Calculations on gaseous Ru(EtCp)Et(CO)2 (name: dicarbonyl(ethyl)(ethylcyclopentadienyl)ruthenium) with binary-encounter-Bethe (BEB) theory on G0W0 levels//ωB97X-D3(BJ) (remark: not checked against measurements) yield a total electron-impact ionization cross section at 10 eV of 0.895 Å², a total electron-impact ionization cross section at 12 eV of 2.42 Å², a total electron-impact ionization cross section at 15 eV of 5.84 Å², a total electron-impact ionization cross section at 20 eV of 13.5 Å², a total electron-impact ionization cross section at 30 eV of 24.8 Å² and a total electron-impact ionization cross section at 50 eV of 34.1 Å².

Calculations on gaseous BiF (name: bismuth monofluoride) with binary-encounter-Bethe (BEB) theory on G0W0 levels//ωB97X-D3(BJ) (remark: not checked against measurements) yield a total electron-impact ionization cross section at 10 eV of 0.371 Å², a total electron-impact ionization cross section at 12 eV of 0.904 Å², a total electron-impact ionization cross section at 15 eV of 1.70 Å², a total electron-impact ionization cross section at 20 eV of 2.98 Å², a total electron-impact ionization cross section at 30 eV of 4.61 Å² and a total electron-impact ionization cross section at 50 eV of 5.73 Å².

With binary-encounter-Bethe (BEB) theory on G0W0 levels//ωB97X-D3(BJ), we obtain for gaseous RhO (name: rhodium monoxide) (remark: not checked against measurements) a total electron-impact ionization cross section at 10 eV of 0.285 Å², a total electron-impact ionization cross section at 12 eV of 0.998 Å², a total electron-impact ionization cross section at 15 eV of 2.24 Å², a total electron-impact ionization cross section at 20 eV of 4.07 Å², a total electron-impact ionization cross section at 30 eV of 6.29 Å² and a total electron-impact ionization cross section at 50 eV of 8.08 Å².

With binary-encounter-Bethe (BEB) theory on G0W0 levels//ωB97X-D3(BJ), we obtain for gaseous InCl2(AsH3) (name: (arsine)dichloroindium) (remark: not checked against measurements) a total electron-impact ionization cross section at 10 eV of 0.219 Å², a total electron-impact ionization cross section at 12 eV of 1.05 Å², a total electron-impact ionization cross section at 15 eV of 3.61 Å², a total electron-impact ionization cross section at 20 eV of 7.77 Å², a total electron-impact ionization cross section at 30 eV of 12.8 Å² and a total electron-impact ionization cross section at 50 eV of 16.5 Å².

With binary-encounter-Bethe (BEB) theory on Hartree-Fock orbitals with an ωB97M-V threshold, we obtain for gaseous ScH(OiPr)2 (name: hydridodiisopropoxoscandium) (remark: not checked against measurements) a total electron-impact ionization cross section at 10 eV of 0.146 Å², a total electron-impact ionization cross section at 12 eV of 0.689 Å², a total electron-impact ionization cross section at 15 eV of 2.47 Å², a total electron-impact ionization cross section at 20 eV of 7.19 Å², a total electron-impact ionization cross section at 30 eV of 14.4 Å² and a total electron-impact ionization cross section at 50 eV of 20.6 Å².

With binary-encounter-Bethe (BEB) theory on Hartree-Fock orbitals with an ωB97M-V threshold, we obtain for gaseous CoFCl(tmeda) (name: chlorofluoro(tetramethylethylenediamine)cobalt) (remark: not checked against measurements) a total electron-impact ionization cross section at 10 eV of 0.0747 Å², a total electron-impact ionization cross section at 12 eV of 0.591 Å², a total electron-impact ionization cross section at 15 eV of 2.22 Å², a total electron-impact ionization cross section at 20 eV of 6.84 Å², a total electron-impact ionization cross section at 30 eV of 14.7 Å² and a total electron-impact ionization cross section at 50 eV of 22.4 Å².

With binary-encounter-Bethe (BEB) theory on G0W0 levels//ωB97X-D3(BJ), we obtain for gaseous Ge2H4 (name: digermene) (remark: not checked against measurements) a total electron-impact ionization cross section at 10 eV of 0.793 Å², a total electron-impact ionization cross section at 12 eV of 1.61 Å², a total electron-impact ionization cross section at 15 eV of 3.42 Å², a total electron-impact ionization cross section at 20 eV of 5.93 Å², a total electron-impact ionization cross section at 30 eV of 8.80 Å² and a total electron-impact ionization cross section at 50 eV of 10.0 Å².

With binary-encounter-Bethe (BEB) theory on G0W0 levels//ωB97X-D3(BJ), we obtain for gaseous BMe3(thf) (name: trimethyl(tetrahydrofuran)boron) (remark: not checked against measurements) a total electron-impact ionization cross section at 10 eV of 0.0272 Å², a total electron-impact ionization cross section at 12 eV of 0.616 Å², a total electron-impact ionization cross section at 15 eV of 3.10 Å², a total electron-impact ionization cross section at 20 eV of 8.64 Å², a total electron-impact ionization cross section at 30 eV of 16.9 Å² and a total electron-impact ionization cross section at 50 eV of 23.6 Å².

With binary-encounter-Bethe (BEB) theory on G0W0 levels//ωB97X-D3(BJ), we obtain for gaseous As(SH)3 (name: tris(sulfanyl)arsine) (remark: not checked against measurements) a total electron-impact ionization cross section at 10 eV of 0.203 Å², a total electron-impact ionization cross section at 12 eV of 1.56 Å², a total electron-impact ionization cross section at 15 eV of 4.28 Å², a total electron-impact ionization cross section at 20 eV of 8.58 Å², a total electron-impact ionization cross section at 30 eV of 13.8 Å² and a total electron-impact ionization cross section at 50 eV of 17.0 Å².

Calculations on gaseous CrMe2 (name: dimethylchromium) with binary-encounter-Bethe (BEB) theory on G0W0 levels//ωB97X-D3(BJ) (remark: not checked against measurements) yield a total electron-impact ionization cross section at 10 eV of 0.325 Å², a total electron-impact ionization cross section at 12 eV of 1.09 Å², a total electron-impact ionization cross section at 15 eV of 2.61 Å², a total electron-impact ionization cross section at 20 eV of 5.24 Å², a total electron-impact ionization cross section at 30 eV of 8.69 Å² and a total electron-impact ionization cross section at 50 eV of 11.2 Å².

Calculations on gaseous WI6 (name: tungsten hexaiodide) with binary-encounter-Bethe (BEB) theory on G0W0 levels//ωB97X-D3(BJ) (remark: not checked against measurements) yield a total electron-impact ionization cross section at 10 eV of 2.16 Å², a total electron-impact ionization cross section at 12 eV of 6.90 Å², a total electron-impact ionization cross section at 15 eV of 15.3 Å², a total electron-impact ionization cross section at 20 eV of 25.5 Å², a total electron-impact ionization cross section at 30 eV of 36.5 Å² and a total electron-impact ionization cross section at 50 eV of 41.5 Å².

Calculations on gaseous PbS (name: lead monosulfide) with binary-encounter-Bethe (BEB) theory on G0W0 levels//ωB97X-D3(BJ) (remark: not checked against measurements; too low, as an outer core shell is left out) yield a total electron-impact ionization cross section at 10 eV of 0.597 Å², a total electron-impact ionization cross section at 12 eV of 2.05 Å², a total electron-impact ionization cross section at 15 eV of 3.85 Å², a total electron-impact ionization cross section at 20 eV of 6.14 Å², a total electron-impact ionization cross section at 30 eV of 8.57 Å² and a total electron-impact ionization cross section at 50 eV of 9.52 Å².